Simulation summary

monoclinic Bi3TeSe3 (010) (P2_1/m), 6.1 Å thick film / GGA-PBEsol / work function 4.53 eV
tetragonal GaPd2LaGe (100) (P4/nmm), 6.5 Å thick film / r2SCAN meta-GGA / work function 3.74 eV
Sn3Ni2, (0001) thin film, ≈12-Å-thick layer / MGGAC / work function 4.16 eV
cubic GaNiCoTi (110) (F-43m), 4.1 Å thick film / GGA-PBEsol / work function 4.26 eV
orthorhombic NiLa3 (100) (Pnma), 10.5 Å thick film / r2SCAN meta-GGA / work function 2.92 eV
tetragonal Au4Er (110) (I4/m), 4.7 Å thick film / BEEF-vdW / work function 5.11 eV
Hf3S2SeTe3, neutral Se vacancy (V(Se)) in a sheet, 36-atom supercell / r²SCAN+D3(BJ) (remark: doubtful) / work function 4.39 eV
Heusler ScPd2In (Fm-3m), (110) surface, 4.6 Å film / GGA-PBEsol / work function 3.87 eV
tetragonal Ag2ScY3 (101) (P4/mmm), 17.0 Å thick film / r²SCAN+D3(BJ)-ATM / work function 3.42 eV
tetragonal AlRuMo (110) (I4mm), 8.3 Å thick film / HSE06 hybrid DFT / work function 4.63 eV
BaAgZn2 (R-3m), (11-20) surface, 4.5 Å film / r²SCAN+SOC / work function 2.88 eV
BiNbZr3, (001) thin film, thickness ≈ 11 Å, indices referred to the ordered cell, Sb substituted for the outermost Bi / HSE06 hybrid DFT / work function 4.24 eV
Nb6WRh (I4/mmm), (100) surface, 4.6 Å film / r2SCAN meta-GGA / work function 4.33 eV
cubic GaZnScCa (110) (F-43m), 12.2 Å thick film / v2-sregTM / work function 3.42 eV
tetragonal CuYSb2 (100) (P4/nmm), 6.4 Å thick film / TASK (remark: doubtful) / work function 4.05 eV
tetragonal Ni5SiSe2 (I4/mmm), 2D form, 1L / v2-sregTM / work function 4.72 eV